Calculated properties

Q: What does PBE give for HfSi5N8 (Pm) (fixed GeSi5N8 cell)?
A: The mean nearest-neighbor separation is 1.730 angstrom and the average Hf-site bond length (4 nearest neighbors) is 1.947 angstrom.

Q: What does PBE give for NiGaZn2 (P4/mmm) ((001) in-plane biaxial strain of +1.5%, no out-of-plane cell relaxation)?
A: The mean nearest-neighbor separation is 2.597 angstrom, the minimum first-shell distance around Ni is 2.536 angstrom and the longest center-to-vertex distance in the Ni coordination polyhedron is 2.782 angstrom.